Calculated properties

r2SCAN+rVV10 predicts that a (110) superlattice composed of the perovskites SrTiO3 and SrHfO3 (3 + 1 cation layers per period, relaxed at zero stress, P21) (remark: not checked against measurements) has an effective coordination number of Ti of 5.7, a largest deviation of Ti from its ideal lattice site of 0.17 Å, an average bond length dav of Hf of 2.048 Å, a d_min of Hf bonds of 2.017 Å, an effective coordination number of Hf of 6 and a largest deviation of Hf from its ideal lattice site of 0.03 Å.

r2SCAN+rVV10 gives planar-constrained hexagonal h-Al0.67Sc0.33N with 2.08% of the cations replaced by Ca and 2.08% by Ti (fully relaxed Al30Sc16TiCaN48 supercell, one special quasi-random structure) an effective coordination number of Ti of 4.8, an average first-shell bond length of Ti of 2.000 Å, an effective coordination number of N of 4.5 and an average first-shell bond length of N of 2.021 Å.